Within DFT (LDA), stannite ZnAg2GeS4 is found to have a hole effective mass (harmonic mean over directions) of 0.225 mₑ. Cu7Cd (space group Fm-3m) was studied in DFT (r2SCAN), where its D(E) averaged from about 0.2 eV below to about 0.2 eV above E_F equals 0.300 states/eV per atom.